PBEsol gives the (001) surface of TiGa2 (I41/amd) (12.1 Å film) a surface energy of 1.48 J m-2.
HSE06 gives the (100) surface plane of TaGeSb (P4/nmm, No. 129) (5.6 Å film) a calculated band gap of 0.00 eV.
r2SCAN+rVV10 gives F_O (2-fold site) in CaGa2As2O7 (R32, No. 155) (1 in 21) a calculated largest energy gap near the Fermi level of 3.627 eV and a calculated highest occupied to lowest unoccupied eigenvalue gap of 0.090 eV.
GW (G0W0@r2SCAN) gives Mo_V in MgVO3 (Cmcm, No. 63) (1 in 6) (remark: doubtful) a calculated largest energy gap near the Fermi level of 2.729 eV.
r2SCAN gives neutral Vac_Sr (site 2 of 2) in Sr4TiCoO8 (Cmmm, No. 65) (28-atom cell) a net spin magnetisation per cell of 4 μB and a largest single-site spin moment (m_max) of 1.283 μB.
HSE06 gives Cd_Mg in Mg4Co (I4/m, No. 87) (1 in 20) an energy of substitution of -0.08 eV.
HSE06 predicts that Cr3Pt2Au3 (Cmmm, No. 65) (remark: not the ground state) has a calculated band gap of 0.00 eV.
r2SCAN+SOC gives neutral La_i in Mg2La3Pt2AuIn (Amm2, No. 38) (36-atom cell) a N(E) within ~0.4 eV of E_F of 0.608 states/eV per atom.
PBEsol gives Bi substituting for Mo (site 2 of 3) in WMo3S7Te (Pm) (1 in 12) (remark: doubtful: it includes the strain energy of another functional's geometry) an energy of substitution of 6.20 eV.
r2SCAN+D3(BJ)-ATM gives Ru4Pt3 (I4/mmm, No. 139) a N(E) within ~0.4 eV of E_F of 0.877 states/eV per atom.
MACE-MPA-0 (machine-learned potential) gives the (110) surface of Ba2CaFeO6 (Fm-3m) (5.8 Å film) a surface energy of 1.17 J m-2.
PBEsol gives Fe5Ir4 (I4/mmm, No. 139) (remark: not the ground state) a single-crystal elastic constant C13 of 166.7 GPa, a single-crystal elastic constant C33 of 325.4 GPa, a single-crystal elastic constant C44 of 201.2 GPa, a largest single-site spin moment (m_max) of 1.958 μB, a ν (Hill average) of 0.237 and a longitudinal sound velocity v_l (polycrystalline) of 5.292 km/s.